Simulation summary

According to PBEsol, Co4Sb4TeS3 (space group P1) has an energy of formation of -0.37 eV per atom. At the PBEsol level, Ir6TeS3 (space group R3) shows an energy of formation of 0.23 eV per atom. According to r2SCAN, TiCoPtGa (space group I-4m2) has an energy of formation of -0.66 eV per atom. According to PET-OMat-S+D3(BJ) (machine-learned potential), CdZn4SeTe4 (space group R3m) has an energy of formation of -0.40 eV per atom. At the PBEsol level, Zr4Ir4Cu4Al3Ga (space group P-43m) shows an energy of formation of -0.61 eV per atom. At the vdW-DF level, LaY2Ga3N6 (space group C2) (remark: doubtful: it includes the strain energy of another functional's geometry) shows an energy of formation of -1.09 eV per atom. According to MACE-MPA-0 (machine-learned potential), Y6RhZn5 (space group Cmmm) has an energy of formation of -0.46 eV per atom. According to SevenNet-0 (machine-learned potential), Mg3Y3PdCu2 (space group P-62m) has an energy of formation of -0.38 eV per atom. According to LDA, HgGeO3 (space group R-3c) (remark: doubtful: it includes the strain energy of another functional's geometry) has an energy of formation of -1.31 eV per atom. According to PET-OMAD-S (machine-learned potential), WSnS3Te (space group Imm2) has an energy of formation of -0.40 eV per atom. At the rev-vdW-DF2 level, ZrTi3Se8 (space group P2/m) shows an energy of formation of -1.19 eV per atom. According to r2SCAN+rVV10, LaCoAl (space group P21/c) has an energy of formation of -0.30 eV per atom. According to PET-OMAD-S+D3(BJ) (machine-learned potential), Ga3SeS2 (space group Cm) has an energy of formation of -0.65 eV per atom. At the GAM level, Au2CuSn4 (space group C2/m) (remark: doubtful: it includes the strain energy of another functional's geometry) shows an energy of formation of 0.13 eV per atom. At the HSE06 level, Hf3Pd3BiSb2 (space group P-62m) (remark: doubtful: it includes the strain energy of another functional's geometry) shows an energy of formation of -0.62 eV per atom. According to PBEsol, Cd5STe4 (space group Cm) has an energy of formation of -0.42 eV per atom.